Ti4Os3Be (space group P4/mmm, tetragonal), (0 0 1) slab | DFT (r2SCAN) | surface energy 2.64 J/m²
Bi4O7 (space group P-1, triclinic), (1 1 0) slab | r2SCAN+rVV10 | surface energy 0.64 J/m²